Simulation summary

FeAsO4 in C2, no. 5, substitutional Sn on the Fe site, 1/4 substitution | SCAN+rVV10 (remark: doubtful: it includes the strain energy of another functional's geometry) | substitutional energy: 1.12 eV
TiS3 in P2_1/m, no. 11, substitutional Lu on the Ti site, 1/8 substitution | rVV10 | substitutional energy: -0.25 eV
Ga2AlAs3 in C222_1, no. 20, substitutional In on the Ga site (site 1 of 2), 1/8 substitution | DFT-r2SCAN | substitutional energy: 0.28 eV
Mg14InSn in P4/mmm, Cd substituting for Mg (site 2 of 5), 1 in 28 | DFT (LDA) (remark: doubtful: it includes the strain energy of another functional's geometry) | substitutional energy: -0.34 eV
Sc2NbSi2 in P4/mbm, no. 127, substitutional W on the Nb site, 1/6 substitution | MS-B86bl (remark: doubtful: it includes the strain energy of another functional's geometry) | substitutional energy: 0.56 eV
CaRuBN in P4/nmm, no. 129, substitutional P on the N site, 1/8 substitution | DFT-PBEsol | substitutional energy: -0.50 eV
B2 PdCu in Pm-3m, Ag substituting for Pd, 1 in 16 | DFT-PBEsol | substitutional energy: 0.09 eV
Ba2MgP2 in Ibam, no. 72, substitutional S on the P site, 1/12 substitution | SevenNet-l3i5+D3(BJ) (machine-learned potential) | substitutional energy: -1.73 eV
W3P in C2, no. 5, substitutional As on the P site, 1/8 substitution | DFT (LDA) (remark: doubtful: it includes the strain energy of another functional's geometry) | substitutional energy: 1.66 eV
HfZr2TiO8 in C2/m, no. 12, substitutional N on the O site (next to 1 Hf and 2 Zr), 1/24 substitution | r²SCAN+D3(BJ)-ATM (remark: doubtful: it includes the strain energy of another functional's geometry) | substitutional energy: 5.58 eV
TaTiMo2Al12 in Fmmm, no. 69, substitutional Ge on the Al site (next to 8 Al and 4 Mo), 1/24 substitution | DFT-PBEsol | substitutional energy: 0.84 eV
InAlS2 in C2/m, N substituting for S (2-fold site), 1 in 16 | DFT-r2SCAN | substitutional energy: 1.76 eV